RbMgAs (P-6m2) by r2SCAN+rVV10 -> formation enthalpy -0.67 eV per atom
KErTe2 (R-3m) by r2SCAN+rVV10 -> theoretical density 5.56 g/cm3, ΔE vs. competing phases -156 meV atom⁻¹